Simulation summary

Crystal	Symmetry	Case	measured	Theory	Remark	Result
AlBN2	P-3m1	-	-	SevenNet-0+D3(BJ) (machine-learned potential)	-	average volume per atom 11.4 A^3/atom
NaZnHBr2	Pmmm	-	-	SevenNet-0 (machine-learned potential)	-	average volume per atom 20.4 A^3/atom
Ge2SbAuTe5	P3m1	-	-	LDA	-	average volume per atom 25.8 A^3/atom
Hg5Cd2Se7	R3m	-	-	PET-MAD-S 1.6 (machine-learned potential)	without LO-TO splitting	highest Γ-point phonon frequency 186 cm^-1
alpha-GaLiO2	R-3m	-	GaLiO2 (Pna21): band gap = 5.2 eV	HSE06@PBE	-	calculated electronic band gap 5.74 eV
Cd4Hg2SSe5	P3m1	-	-	Stillinger-Weber (force field)	-	lowest optical phonon frequency at Γ (imaginary shown as negative) 28.92 cm^-1
GaAlSb2	Pmc21	-	-	r2SCAN	doubtful	electron effective mass m* 0.24 m_e
ilmenite-type MnSnO3	-	-	-	PBEsol	-	net spin moment 0.00 μ_B/atom
δ′-NbN	P63/mmc	-	-	WC	-	average DOS within approximately ±0.2 eV of the Fermi level 0.206 states/eV per atom; mean carrier speed at the Fermi energy 4.543 10⁵ m/s
Sr2ZrIrO6	P4/mmm	-	-	LDA	doubtful	net spin moment 0.04 μ_B/atom
Zn3InAlO6	R3m	at 9 GPa	-	mBJ	-	calculated electronic band gap 0.46 eV
RuNbN2	P4/mmm	at 3 GPa	-	PBE	without LO-TO splitting	highest Γ-point phonon frequency 470 cm^-1
PdCoFe2	R3m	-	-	RPBE	-	average DOS within approximately ±0.2 eV of the Fermi level 0.782 states/eV per atom; mean carrier speed at the Fermi energy 3.130 10⁵ m/s; spin polarization around the Fermi energy -62.65 %; maximum local spin moment 2.888 μB
NiO	P63mc	in the ZnO lattice	unstrained NiO (rock salt, Fm-3m): band gap = 3.7 eV	PBE	-	calculated electronic band gap 0.00 eV
TiHfO4	C2	-	TiHfO4 (Pbcn): density = 7.21 g/cm³	PBEsol	-	cell length a 5.487 Å; length of lattice vector b 5.494 Å; lattice constant c 5.679 Å; density ρ 6.399 g/cc; average distance from each atom to its closest neighbor 1.934 Å; β (conventional cell) 118.3 °
ReNb3S8	R3m	-	-	GFN1-xTB (tight binding)	-	average volume per atom 15.5 A^3/atom
NbTaScYO8	P2	-	-	r2SCAN	-	cell length a 4.985 Å; length of lattice vector b 5.658 Å; lattice constant c 5.183 Å; density ρ 6.094 g/cc; average distance from each atom to its closest neighbor 1.960 Å; β (conventional cell) 93.28 °
strontiofluorite (SrF2)	-	-1.6% (110) biaxial strain	-	r2SCAN	-	calculated electronic band gap 7.68 eV
PbFe2SnO6	R3	-1.6% uniaxial strain along [0001]	-	PBEsol	-	average volume per atom 11.7 A^3/atom
MoW5	Cmmm	-	-	PW91	-	average DOS within approximately ±0.2 eV of the Fermi level 0.518 states/eV per atom
HfGeSi	F222	-	-	PET-OMat-S (machine-learned potential)	-	B0 124 GPa
SnIn	P3m1	-	-	PBEsol	-	average volume per atom 25.9 A^3/atom
BiBaSe2Br	I4mm	-	-	PBE+D3(BJ)	without LO-TO splitting	highest Γ-point phonon frequency 175 cm^-1
ZnCd3S4	P-43m	-1% (001) biaxial strain	-	PET-OMat-S (machine-learned potential)	-	elastic strain energy 0.912 meV per atom; average in-plane stress (σxx + σyy)/2 (tensile > 0) -0.601 GPa